Simulation summary

[r2SCAN+rVV10] a-WO₃ surface (4.1 OH nm⁻²) representing the native oxide of tungsten, reaction O-H* + Hf(NMe2)4 → O-Hf(NMe2)3* + HNMe2 (Hf(NMe2)4 = tetrakis(dimethylamido)hafnium) at a full inhibitor layer of (dimethylamino)trimethylsilane (bound by SiMe3(NMe2) + H* → SiC3H9* + C2H7N; 2.7 per nm²), less one molecule per cell,, supercell area of 1.46 nm² (remark: not checked against measurements; may be too low, as electrons probably enter the slab's coarsely sampled conduction band; one patch of a glass that a learned potential made; the top may be a constrained point on the way into the layer): apparent barrier (transition state vs. separated reactants) = 0.37 eV, transition-state destabilization by the inhibitor (positive if raised), inhibited minus uninhibited surface at their respective best sites = 1.77 eV
[PBEsol] interstitial N in a stack of monoclinic HfO2(010) between TiN(001) electrodes, 2.1 Å from the electrode's outer plane at interface 1, 9.4×10¹³ per cm² (remark: one site in one model; the defect moves or rebonds away from this site): number of electrons the electrode gains from the defect, from Bader analysis = -1.29, net Bader charge of the N atom = -1.71 e
[ωB97M-V/SMD//B3LYP-D4] cleavage of the Ga–O bond by H₃PO₄ in water for the GaF₂(H₂O)-OGa(OH)₂(H₂O) cluster model of Ga₂O₃, 3 additional explicit water molecules, 1 M etchant, pathway in which the metal first binds the incoming group (remark: this method missed its lab check; the change with temperature is unreliable; the metal has fewer neighbors than in many solids, so may react far more easily than its film; the metal may hold too few waters; ωB97M-V's barriers on metals are below measured ones; forms with a further bridge, which can be much lower, were left out): activation free energy at 80 °C (largest rise from the reactants or any earlier minimum) = 44.8 kJ mol⁻¹, log10 k (Eyring, per bond, k in s⁻¹, 80 °C, 1 M etchant) = 6.2, activation free energy at 160 °C (largest rise from the reactants or any earlier minimum) = 46.7 kJ mol⁻¹, log10 k (Eyring, per bond, k in s⁻¹, 160 °C, 1 M etchant) = 7.3
[rev-vdW-DF2 on r2SCAN+rVV10 geometries] one W atom on a substrate-free 1T-TiS₂ single layer with an isolated S vacancy in the upper atomic plane of S (remark: the same calculation in r2SCAN+rVV10 missed its lab check): binding energy at the most stable site, relative to the free atom (positive = bound) = 7.11 eV, relative energy of the deepest site (zero: adatom on pristine sheet) = -0.98 eV
[scalar-relativistic r2SCAN] an isolated pair of neutral B and Lu atoms, lowest electronic state found, the interaction energy over the bare nuclei's repulsion (remark: not checked against measurements): screening function Φ(R = 1 Å) = 0.00750, screening function Φ(R = 1.1 Å) = 0.00497, screening function Φ(R = 1.2 Å) = 0.00330, screening function Φ(R = 1.3 Å) = 0.00219, screening function Φ(R = 1.4 Å) = 0.00141, screening function Φ(R = 1.5 Å) = 0.000851
[binary-encounter-Bethe (BEB) theory on Hartree-Fock orbitals with an ωB97M-V threshold] gaseous MoCl4, name: molybdenum tetrachloride (remark: not checked against measurements; Hartree-Fock's electronic state may differ from DFT's): maximum total ionisation cross section by electron impact = 15.7 Å², position of the maximum in the electron ionisation cross-section = 74 eV
[r²SCAN] P21/c-phase Hf₀.₅Zr₀.₅O₂ with an uncompensated oxygen-vacancy concentration of 1.56% of oxygen sites, on a (001) polar-phase template at +2% epitaxial strain, in its own energetically favored orientation, one Hf₁₆Zr₁₆O₆₃ quasirandom configuration (remark: not checked against measurements): εr^S (static, mean) = 18.7, εzz(0) at fixed strain, z along the film normal, long and twofold axes perpendicular to z = 21.4, average high-frequency dielectric constant ε∞ = 4.85, smallest principal component of the clamped static dielectric tensor = 15.7, intermediate principal static dielectric constant at constant strain = 19.0, largest eigenvalue of the static dielectric tensor at fixed strain = 21.5
[r2SCAN+rVV10] freestanding (-111)-oriented monoclinic ZrO₂ (P21/c) thin film with a thickness of 5 cation layers, H₂O uptake: 3 per 44 Å² per face (remark: this method missed its lab check): γ_surf (mean of both faces, relative to the crystal and free H2O at 0 K) = -0.07 J m⁻², ΔE per adsorbed H₂O with respect to the clean film (negative when adsorption is favored) = -1.327 eV
[CCSD(T)//ωB97X-D3(BJ)] gas-phase ion-pair formation e⁻ + SiMe2(OSiH3) → SiMe2⁺ + SiH3O⁻ + e⁻ (remark: not checked against measurements): thermodynamic threshold energy at 0 K = 9.17 eV
[HSE06] bixbyite In₂O₃, tungsten-on-indium substitution (W_In), 24d site, 6-fold O coordination, mean distance 2.19 Å (remark: this charge state isn't settled): r_min(W–O), charge state q = +3 = 1.86 Å, magnitude of the W displacement from its lattice site for defect charge +3 = 0.05 Å, r_min(W–O), charge state q = +2 = 1.92 Å, magnitude of the W displacement from its lattice site for defect charge +2 = 0.03 Å
[ωB97M-V//ωB97X-D3(BJ)] F-loss channel forming BeF⁻ in DEA to gaseous BeF₂ (remark: not checked against measurements): thermodynamic threshold energy at 0 K = 6.06 eV
[scalar-relativistic ωB97M-V] pair of neutral Be and Lu atoms in vacuum, lowest electronic state found, relative to the separated-atom limit (remark: not checked against measurements): two-body interaction energy at 1 Å separation = 39.33 eV, two-body interaction energy at 1.1 Å separation = 25.65 eV, two-body interaction energy at 1.2 Å separation = 17.24 eV, two-body interaction energy at 1.3 Å separation = 12.04 eV, two-body interaction energy at 1.4 Å separation = 8.750 eV, two-body interaction energy at 1.5 Å separation = 6.582 eV
[LAK on r2SCAN geometries] amorphous InGaZnO_x (In/Ga/Zn molar ratio 2/3/1), O atom (bonded to 2 In, 1 Ga and 1 Zn; 3.09 Å from the defect) at an O vacancy (charge +2; the missing O was bonded to 1 In, 1 Ga and 1 Zn; nearest metals In at 2.8 Å, Zn at 2.9 Å, Ga at 3.1 Å, In at 3.3 Å and Ga at 3.5 Å) (remark: such values missed their lab check; a learned potential made the glass; includes a lasting rearrangement of the glass): C_Q (e²qQ/h) of ¹⁷O = -1.82 MHz
[LDA] Zr-doped rutile TiO₂ (1 Zr replacing Ti in 8 formula units), (110) film at +2% biaxial strain, space group Cm, the ideal rutile cell's axes a ≤ b, single domain at 0 K and fixed strain (remark: the same calculation in r2SCAN+rVV10 missed its lab check; functionals disagree on how polar it is; for one orientation of the dopants; the cell is polar, so this may be a frozen ferroelectric's response; its symmetry isn't settled; undoped rutile TiO2 comes out much too soft): mean static relative permittivity = 1070, static relative permittivity along the film normal = 89.4, a-axis static dielectric constant = 461, b-axis static k value = 461, c-axis static dielectric constant = 2290
[ωB97X-D3(BJ)] gaseous SeI3, name: selenium triiodide: ω_harm (mode 1 of 6, numbered by increasing wavenumber) = 41 cm⁻¹, ω_harm (mode 2 of 6, numbered by increasing wavenumber) = 59 cm⁻¹, ω_harm (mode 3 of 6, numbered by increasing wavenumber) = 77 cm⁻¹, ω_harm (mode 4 of 6, numbered by increasing wavenumber) = 106 cm⁻¹, ω_harm (mode 5 of 6, numbered by increasing wavenumber) = 168 cm⁻¹, ω_harm (mode 6 of 6, numbered by increasing wavenumber) = 277 cm⁻¹
[RPBE on PBEsol geometries] W in Im-3m, Fe_W at the 1/2⟨111⟩ edge dislocation, b = 1/2⟨111⟩, line direction ⟨112⟩, slip plane (110), defect spacing of 7.7 Å along the line (remark: the same calculation in r2SCAN missed its lab check): Eb to the dislocation, positive if attractive = 1.16 eV